{"compound": "gaseous MnCp(CO)(NH3)", "system": "name: ammine(carbonyl)(cyclopentadienyl)manganese", "method": "ωB97M-V//ωB97X-D3(BJ)", "remark": "a ground state's spin is unsure", "ΔE_relax (cation, neutral geometry → cation geometry) [eV]": -0.58}
{"compound": "gaseous TeH(NHtBu)", "system": "name: (tert-butylamido)hydridotellurium", "method": "ωB97M-V//ωB97X-D3(BJ)", "remark": "the ion is at best metastable", "ΔE_relax (cation, neutral geometry → cation geometry) [eV]": -0.76}
{"compound": "gaseous Zr(OMe)4(PH3)", "system": "name: tetramethoxo(phosphine)zirconium", "method": "ωB97M-V//ωB97X-D3(BJ)", "cation ΔE_relax (neutral geometry → loosely bound fragments) [eV]": -1.75}
{"compound": "gaseous Cr(CO)5(PF3)", "system": "name: pentacarbonyl(trifluorophosphine)chromium", "method": "ωB97M-V//ωB97X-D3(BJ)", "ΔE_relax (cation, neutral geometry → cation geometry) [eV]": -0.52}
{"compound": "gaseous MoCl5(OSiMe3)", "system": "name: pentachloro(trimethylsiloxo)molybdenum", "method": "ωB97M-V//ωB97X-D3(BJ)", "remark": "the ion is at best metastable", "ΔE_relax (cation, neutral geometry → cation geometry) [eV]": -1.11}